DFT results

- ZnAg5Sb2 (Cm, No. 8), mid pair: PBEsol shortest Zn–Zn distance 3.352 angstrom
- Nb2W2Al11Zn (Cm, No. 8), distant pair: r2SCAN shortest Zn–Zn distance 4.752 angstrom